First-principles data

We ran r²SCAN+U+rVV10 on KMnBr3 (Pnma) and found that its G is 13 GPa and its Young's modulus E is 33 GPa. When the (310) facet of ordered Cd$_{0.8}$Zn$_{0.2}$S (#36) is calculated with r2SCAN, the surface energy σ is 0.45 J m-2.